DFT results

Task: estimate the PBEsol+SOC result for the (1 0 1) surface of Fe2PtPdNi2 (#123) (5.1 Å thick).
Answer: work function 4.70 eV